We ran r²SCAN on monoclinic CN<sub>2</sub>Nb<sub>4</sub> (C2/m) and found that its mean atomic volume is 12.2 Å³ per atom.

We ran r2SCAN+rVV10 on SiCH3 (P-3) and found that its mean atomic volume is 10.0 Å³ per atom.

When Mg2OsAg (Fm-3m) is calculated with r²SCAN, the mean atomic volume is 16.0 Å³ per atom.

When orthorhombic Ag<sub>2</sub>SiTe<sub>3</sub> (Cmc2<sub>1</sub>) is calculated with r2SCAN+rVV10, the mean atomic volume is 29.9 Å³ per atom.

We ran r²SCAN on hexagonal C<sub>2</sub>NSc<sub>2</sub>V (P6<sub>3</sub>/mmc) and found that its mean atomic volume is 10.9 Å³ per atom.

We ran PBEsol on hexagonal BCr<sub>2</sub>Ga (P6<sub>3</sub>/mmc) and found that its mean atomic volume is 11.1 Å³ per atom.

We ran r²SCAN on V12Al3C8 (P63/mcm) and found that its mean atomic volume is 10.8 Å³ per atom.

We ran r2SCAN+rVV10 on orthorhombic SiTc<sub>4</sub>Y (Cmcm) and found that its mean atomic volume is 16.7 Å³ per atom.

When LiFe2Rh2IrO8 (P43212) is calculated with r2SCAN+U, the mean atomic volume is 10.7 Å³ per atom.

We ran r²SCAN on tetragonal InRhS<sub>3</sub> (I4<sub>1</sub>/amd) and found that its mean atomic volume is 20.9 Å³ per atom.

When ZrTiN2 (I41/amd) is calculated with r²SCAN, the mean atomic volume is 10.9 Å³ per atom.

When trigonal O<sub>18</sub>Pb<sub>2</sub>SnSr<sub>3</sub>Ti<sub>6</sub> (P3m1) is calculated with r²SCAN, the mean atomic volume is 12.3 Å³ per atom.